DFT results

electron-impact fragmentation of Nb(SiH3)F4 gas into the cation Nb(SiH3)F3⁺ and the atomic anion F⁻ by PBE0-D3(BJ)//ωB97X-D3(BJ) (remark: not checked against measurements; a ground state's spin is unsure) -> thermochemical threshold at 0 K 9.74 eV
a-SiO2 on a-InGaZnO4, Si atom (bonded to 4 O at 1.60 to 1.65 Å; 2.3 Å from the defect's centre; 0.3 Å into the amorphous InGaZnO4 from the interface) at interstitial H (charge +1; 1.8 Å into the amorphous SiO2 from the interface) in a stack by HSE06 ΔSCF (remark: atoms' shifts narrowly missed their lab check; one small model of the interface; includes a wider rearrangement of the stack; the frozen core made Si's shifts 12% too large in test molecules; includes this model's interface dipole) -> Si 2p binding energy shift relative to the average inside the defect-free amorphous SiO2 -0.35 eV
amorphous InGaZnO_x (In/Ga/Zn molar ratio 1/3/6), Zn atom (bonded to 4 O; 3.47 Å from the defect) at an O vacancy (charge 0; the missing O was bonded to 1 In, 2 Ga and 1 Zn; nearest metals Ga at 1.6 Å, Ga at 1.7 Å, Zn at 1.8 Å, In at 2.8 Å and Ga at 3.2 Å) by HSE06 on r2SCAN geometries (remark: such values missed their lab check; a learned potential made the glass) -> zinc-67 quadrupolar coupling C_Q 37.1 MHz
CeO2 (ceric oxide) (Fm-3m), fluorite-type structure, in shear on (111) along [11-2], other stresses relaxed by r2SCAN (remark: past the first instability in r2SCAN) -> length of the most stretched Ce–O bond at 21% shear strain 2.605 Å, length of the most stretched Ce–O bond at 24.5% shear strain 2.659 Å, length of the most stretched Ce–O bond at 28% shear strain 2.732 Å, length of the most stretched Ce–O bond at 31.5% shear strain 2.838 Å, length of the most stretched Ce–O bond at 35% shear strain 3.019 Å
amorphous In-Ga-Zn oxide (In:Ga:Zn = 1:3:2), O atom (of a hydroxyl; neighbours Ga at 1.96 Å (which has 4 O), Zn at 1.99 Å (4 O), Zn at 2.14 Å (4 O); H at 1.017 Å; 1.02 Å from the defect) at interstitial H (charge -1; as a hydroxyl; nearest metals Ga at 2.4 Å, Zn at 2.5 Å, Zn at 2.5 Å, Zn at 2.7 Å and Ga at 2.7 Å) by LAK on r2SCAN geometries (remark: such values missed their lab check; a learned potential made the glass; metals trap two of the electrons, and in HSE06 such forms are almost never as stable as charge +1; includes a lasting rearrangement of the glass; the sign means little, as η is near 1) -> oxygen-17 quadrupolar coupling C_Q -3.64 MHz, η (EFG) 0.93
Ag solute at the (10-12)[1-210] symmetrical tilt grain boundary in hcp Ru, one solute atom per 0.69 nm² by PBEsol (remark: only its sign in r2SCAN was checked against measurements) -> solute-induced change in the work of separation per solute atom in the Rice-Wang model, lowest-energy site on either fracture surface (negative = embrittling) -1.84 eV
(110) 180° domain wall in tetragonal KNbO3, at -1% biaxial strain across the polar axis by r2SCAN+rVV10 (remark: not checked against measurements) -> calculated band gap (of a single domain, on the supercell's k-mesh) 2.1 eV, calculated band gap (with the walls, on the supercell's k-mesh) 2.1 eV, upward shift of the valence band top from its single-domain position 0.00 eV, conduction band offset relative to a single domain -0.01 eV
interstitial O atom beneath the tetragonal MoSi2(112) surface with Si termination, the most weakly bound atom of an adsorbed layer of 4.8 O atoms/nm² (4 per cell), with the others left on the surface, most stable site 2.15 to 4.3 Å deep by r2SCAN+rVV10 on rescaled rev-vdW-DF2 geometries (remark: the same calculation in rev-vdW-DF2 missed its lab check on pure metals; a host atom moved far off its site) -> relative energy (on-surface oxygen taken as zero) 3.90 eV
gaseous RhHI2 by PBE0-D3(BJ) (remark: a ground state's spin is unsure) -> E(triplet) − E(singlet) 4.2 kJ/mol
Ga-doped stepped Mo(321) (one substitutional dopant in the top plane) by RPBE on rescaled rev-vdW-DF2 geometries (remark: the same calculation in rev-vdW-DF2 missed its lab check on pure metals) -> substitutional impurity formation energy (μ_Ga set by gaseous GaH3 minus 3/2 H2, μ_Mo by bulk solid Mo) -2.67 eV, energy of the impurity at this site relative to the same kind of site 4.0 Å deep (negative means more stable here) -1.51 eV
substitutional nitrogen impurity (N_O) in low-density (5.24 g cm⁻³) amorphous InGaZnO4, at an O site originally bonded to Ga at 1.81 Å, Ga at 1.85 Å, Zn at 2.01 Å by HSE06 (relaxed in HSE06) (remark: a learned potential made the glass; not checked against measurements, and a related check on crystals missed; one site in one model; may include the glass's own relaxation; includes a lasting rearrangement of the glass) -> effective two-electron correlation energy (U_eff) 0.62 eV
non-crystalline In-Zn oxide of metal composition In:Zn = 1:3, O atom (neighbours Zn at 2.02 Å (which has 4 O), Zn at 2.03 Å (4 O), Zn at 2.08 Å (4 O), In at 2.17 Å (6 O)), defect-free, quenched sample 4, 1 eV broadening, energy scale calibrated to ZnO's measured peak by r2SCAN with a full core hole (remark: not checked against measurements; a learned potential made the glass) -> maximum cross-section σ_max of the 1st of 3 O K-edge absorption peaks 1.38 Mb, peak absorption cross section at the oxygen K edge (2nd peak out of 3) 0.65 Mb, O K-edge XANES peak cross-section (peak 3 of 3) 0.42 Mb